1. gas-phase oxygen transfer IrCp + N2O → IrOCp + N2: ωB97X-D3(BJ) length of the newly formed Ir–O bond in the first product 1.71 Å, MBO of the newly formed Ir–O bond in product 1 2.10, Hirshfeld partial charge on the Ir atom of the first product 0.16 e